Simulation summary

1. bare TiN(100) versus amorphous SiO2 with 4.1 OH per nm², initial uptake of (benzene)(1,3-cyclohexadiene)ruthenium after the inhibitor (dimethylamino)trimethylsilane (100 Pa; a layer with a one-molecule gap in each cell wherever it stays), precursor at 10 Pa: transition-state theory on rev-vdW-DF2//r²SCAN+rVV10 (no better than guessing on published processes) (remark: this method missed its lab check on sticking probabilities; first steps on ideal surfaces, not a film's selectivity; one patch of a glass that a learned potential made; the limits are for a further step that takes 1 s or no time; the slab has a lower form; this approach missed its lab check on selectivity; uptake on SiO2 is rough; uptake on TiN(100) may be too high) lower bound on log10 of the TiN(100):SiO$_2$ uptake-rate ratio at 150 °C 16.1, lower bound on log10 of the TiN(100):SiO$_2$ uptake-rate ratio at 250 °C 14.0, upper bound on log10(r_TiN(100)/r_SiO$_2$) at 150 °C 22.7, upper bound on log10(r_TiN(100)/r_SiO$_2$) at 250 °C 22.0